Simulation summary

Task: estimate the optB88-vdW result for InB$_{3}$N$_{4}$ (Amm2, #38).
Answer: effective mass of electrons 0.31 m_e

Task: estimate the BLYP result for Mn2IrNi3Ga2 (P-4m2) (remark: doubtful: it includes the strain energy of another functional's geometry).
Answer: heat of formation -0.23 eV atom⁻¹

Q: What does PBEsol give for Pd3Si4 (R-3m) (+2.4% biaxial strain in the (0001) plane, other dimensions held)?
A: The calculated band-gap energy is 0.00 eV.

Q: What does MGGAC give for Na$_{2}$MgIBr$_{3}$ (Immm, #71) (at 1.5 GPa)?
A: The median energy of optical excitations is 9.319 eV.

Q: What does HSE06+D3 give for Ge$_{3}$As$_{2}$Sb (C2/m, #12) (+3% biaxial strain in the (001) plane, other dimensions held)?
A: The calculated band-gap energy is 0.65 eV.

Q: What does SevenNet-0 (machine-learned potential) give for SrIr$_{3}$Al$_{2}$ (P6/mmm, #191)?
A: The atomic volume is 18.2 A^3/atom.

Q: What does rigid-ion Morse (force field) give for Ruddlesden–Popper Sr3Ti2O7 (I4/mmm) (-4.5% biaxial strain in the (110) plane, other dimensions held)?
A: The energy relative to the unstrained structure is 64.23 meV per atom and the ⟨σ$_{∥}$⟩ (tension positive) is -19.62 GPa.

Q: What does HSE06 give for K2TiBr4I2 (C2/m) (at 3 GPa)?
A: The unit-cell edge length a is 12.86 Å, the b lattice parameter is 7.112 Å, the c-axis lattice parameter is 7.195 Å, the ρ$_{calc}$ is 4.268 g/cm^3, the average nearest-neighbor distance ⟨d$_{NN}$⟩ is 2.720 Å and the shortest center-to-vertex distance in the I coordination polyhedron is 2.727 Å.